ωB97M-V/SMD//B3LYP-D4 predicts that the aqueous cleavage of the In-As bond of In(OH)2(H2O)-AsH2 (a cluster model of InAs) by HF (6 further explicit waters, etchant at 1 mol/L, a path on which the metal first binds the new group) (remark: this method missed its lab check; includes the metal's uptake of water; the metal may hold too few waters) has a relative free energy of the product complex (PC) at 25 °C, with the sum of the isolated reactants set to zero of -12.1 kJ/mol.